Simulation summary

compound & symmetry & case & functional & remark & classical barrier for electron capture at charge state -2 (configuration-coordinate diagram) [eV] & Marcus-theory energy barrier to electron capture, initial charge -2 [eV] \\
\hline
4H-SiC & P63mc & As on Si's site next to a vacancy of Si, on the hexagonal site of Si and the quasi-cubic site of Si, net spin 1 μB at charge -2 and 0 μB at charge -3, in a metastable form at charge -2 & HSE & the carrier changes its orbital on the way; such barriers missed their lab check, and real ones can be far lower & 0.00 & 0.00 \\
ordered Hf0.5Zr0.5O2 & No. 7 & Rh_Hf, total spin moment of 1 μB in the -2 charge state and 0 μB in the -3 charge state, with a metastable structure in the -2 charge state & HSE & such barriers missed their lab check, and real ones can be far lower & 0.15 & 0.15 \\